Computed values

Task: estimate the r²SCAN+U result for V4O5F7 [P1, no. 1].
Answer: effective electron mass at 33° to the a* axis 0.78 m₀ and me* at 31° from c 16 m₀

Q: What does DFT-r2SCAN give for PtAu3In2 [C2/m, no. 12]?
A: The DOS(EF) (with SOC) is 0.32 per eV per atom.

Task: estimate the DFT-r2SCAN result for TiNi6Al3 [P21/m, no. 11].
Answer: shortest Ni–Al distance 2.40 angstrom, shortest Ti–Ni distance 2.47 angstrom and first-neighbor distance r(Ni–Ni) 2.48 angstrom

Q: What does DFT-r2SCAN give for Dy3Pd2Ga9 [Immm, no. 71]?
A: The CIE 1976 lightness is 83, the CIELAB a* is -1, the colour coordinate b* is 3 and the CIELAB chroma C* is 3.